Computed values

Formula; Space group; Case; Functional; Remark; Result
MgZnSe2; P-4m2; C on Zn's site, an ordered alloy, in the growth that favours it most, with chemical potentials relative to the elements of 0 eV for C and -1.59 eV for Zn; r2SCAN+rVV10 with HSE06 band edges; not checked against measurements; "formation energy at the VBM for charge state +2 2.78 eV; formation energy at the VBM for charge state +1 3.77 eV; formation energy at the VBM for charge state 0 5.16 eV; formation energy at the VBM for charge state -1 7.30 eV; formation energy at the VBM for charge state -2 10.21 eV; formation energy (EF = Eg/2) 5.16 eV"
Al7 B1 N8; No. 8; B-site Au (AuB), an ordered alloy, in the growth that favours it most, with chemical potentials relative to the elements of 0 eV for Au and -1.72 eV for B; r2SCAN with HSE06 band edges; "a lower state may be missing; the host itself is unstable; the chemical potentials are unsure; not converged with the cell's size; not checked against measurements"; "formation energy at the VBM for charge state +1 2.41 eV; formation energy at the VBM for charge state 0 3.44 eV"
a-SiO2 (4.1 OH/nm²); -; "reaction (O)2ZrCl2* + H2O → (O)2ZrCl(OH)* + HCl (co-reactant's ligand exchange; following O-H* + ZrCl4 → O-ZrCl3* + HCl and then O-H* + O-ZrCl3* → (O)2ZrCl2* + HCl; the grafted Zr is bonded to two O and one OH of the surface), 1.45 nm² cell"; HSE06-D3(BJ)//r2SCAN+rVV10; "not checked against measurements; one patch of a glass that a learned potential made"; "reaction energy from separated reactants to separated products 0.41 eV; energy of the separated products relative to the separated reactants for the best site identified 0.31 eV; relative energy of the adsorbed product state before desorption (separated reactants = 0) -0.09 eV; gaseous product desorption energy 0.50 eV"
ZrO2 (polar orthorhombic, No. 29) doped with Ca and W on 3.12% and 3.12% of the cation sites respectively; -; stress-free, one quasi-random Zr30CaWO64 cell, single domain, axis 1 the long one and 3 along the polarization as counted from fluorite; PBEsol; not checked against measurements; "elastic tensor component C11 338 GPa; elastic tensor component C22 361 GPa; elastic tensor component C33 349 GPa; elastic tensor component C23 121 GPa; elastic tensor component C13 103 GPa; elastic tensor component C12 134 GPa"
H interstitial in an amorphous In-Ge mixed oxide (In:Ge = 5:1 by moles of metal); -; Fermi level at the conduction band minimum, against ½H2; r2SCAN; "a learned potential made the glass; the activation energy is too high, to judge by measurements on In-Ga-Zn oxides"; std. dev. over samples of the combined lowest formation energy and long-range migration barrier, charge +1 0.14 eV
rocksalt MgO; -; complex formed by Mg-site B and Mg-site Ti (BMg–TiMg), charge -1, spin 1, about Cs symmetry, nucleus: Mg with 6 O at 1.96 to 2.14 Å, 6.64 Å from the atom with the most spin; DD-PBE0 on HSE06 geometries; -; "²⁵Mg quadrupolar coupling constant CQ -9.33 MHz; ∫(ρ↑ − ρ↓) dV over the atom's Voronoi cell 0.003 electrons"
hydroxylated m-HfO2(-111) with 2.3 terminal and 2.3 bridging OH per nm²; -; reaction O-H* + GaMe3 → O-GaMe2* + CH4 (first ligand exchange), 1.31 nm² cell; rev-vdW-DF2//r2SCAN+rVV10; "not checked against measurements; includes a rearrangement of the surface; other bonds change too"; energy of adsorption of the unreacted species (exothermic taken as negative) -1.03 eV
wurtzite-structure GaN containing 4.17 at.% lithium and 8.33 at.% titanium relative to total cations; -; stress-free, one quasi-random Ga42Ti4Li2N48 cell, lowest unconstrained path found for polarization reversal in 48 formula units; LDA; not checked against measurements; energy barrier to polarisation reversal, ΔEb 93.1 meV per formula unit
protolytic elimination of HF from AlF3 + CH3SH to form Al(CH3S)F2 in the gas phase; -; -; ωB97X-D3(BJ); -; "entropy change of the reaction at 298 K and 1 bar -3.0 J/(mol K); zero-point energy correction to the reaction enthalpy 0.1 kJ/mol"
the aqueous cleavage of the In-O bond of InCl2(H2O)-OIn(OH)2(H2O) (a cluster model of In2O3) by H2O2 (keeping its O-O bond); -; 3 further explicit waters, etchant at 1 mol/L, a path on which the metal first binds the new group; ωB97M-V/C-PCM//B3LYP-D4; "this method missed its lab check; the metal has fewer neighbors than in many solids, so may react far more easily than its film; the metal may hold too few waters; ωB97M-V's barriers on metals are below measured ones; forms with a further bridge, which can be much lower, were left out"; "Gibbs energy of activation at 25 °C taken as the largest increase from the reactants or any preceding minimum 42.3 kJ/mol; log10 k (Eyring, per bond, k in s⁻¹, 25 °C, 1 M etchant) 5.4"
rhombohedral LaAlO3; R-3c; N on O's site next to Si on Al's site, charge 0, atom: N with 1 Si at 1.79 Å, 1 Al at 1.95 Å and 4 La at 2.52 to 2.77 Å, part of the defect; PBEsol ΔSCF on r2SCAN geometries; such values missed their lab check; ΔEB(N 1s) relative to N_O (q = -1) 0.52 eV
H/Si(111) (initially one H atop each surface Si) with 3.5 × 10¹⁴ cm⁻² of added HF; -; recoil ejection of H from the surface, kick along the outward normal to the H atom, which has 1 H-Si bond to the surface and is outermost, 1.15 nm² cell at 0 K, one trajectory after a recoil of 4.511 eV; r2SCAN molecular dynamics; -; "potential energy change at 1.87 fs 0.63 eV; potential energy change at 4.01 fs 1.87 eV; potential energy change at 6.72 fs 2.95 eV; potential energy change at 10.25 fs 3.46 eV; potential energy change at 16.19 fs 3.81 eV"
NaCl-type AlN with 12.5% Mg and 4.17% W substitution on the cation sublattice; -; stress-free, one quasi-random Al40Mg6W2N48 cell; r2SCAN+rVV10; -; cell volume normalized per cation site 17.08 Å³
*TiCl4 + *SiI3 → *TiCl3 + *SiClI3 on the mixed Si/Ti-terminated Ti5Si3(0001) surface; -; -; rev-vdW-DF2; "this method puts whole depositions too far uphill; the program warned about an electronic state; an adsorbed state has a lower form, perhaps behind a barrier; a pose with a barely broken bond is lower"; ΔEr (each adsorbed species calculated separately) 1.22 eV
gas-phase protolysis Si(CH3)3(N(CH3)2) + CH3C(O)OH → Si(CH3)2(N(CH3)2)(OC(CH3)(O)) + CH4; -; -; ωB97M-V//ωB97X-D3(BJ); this method missed its lab check on activation energies; activation enthalpy at 298 K relative to the separated reactants on the singlet surface 147.2 kJ/mol
bare Mo(110); -; "band of the antisymmetric N-C stretch of CH bonded to two C and N (mixed with the rock of CH3 bonded to C; C-C stretch of CH3 bonded to C; one mode per cell) at the reacting site after the step SiH3(NiPr2) → SiH3* + NiPr2*, 1.1 nm² cell"; PBEsol; "such values missed their lab check in r2SCAN+rVV10; the product may have lower forms"; harmonic frequency 931 cm^-1